Simulation summary

We ran DFT (r2SCAN) on the neutral point defect Cu_{Ag} (site 3 of 3) in Ag6Cu (space group I4/mmm, no. 139) (35-atom cell, Cu-rich) and found that its E_f is 0.27 eV.